Calculated properties

Crystal & System & Method & Remark & ΔH‡ (298 K, singlet path, vs. separated reactants) [kJ/mol] \\
\hline
gas-phase protolysis Cu(hfac)(cod) + HI → Cu(cod)I + Hhfac & Hhfac: hexafluoroacetylacetone (enol), cod: 1,5-cyclooctadiene, hfac: hexafluoroacetylacetonate & ωB97M-V//ωB97X-D3(BJ) & this method missed its lab check on activation energies & 8.7 \\
gas-phase protolysis Ru(MeCp)2 + HCOOH → Ru(HCOO)(MeCp) + MeCpH & MeCpH: 1-methylcyclopentadiene & ωB97M-V//ωB97X-D3(BJ) & this method missed its lab check on activation energies; the saddle lies below the separated products & 177.2 \\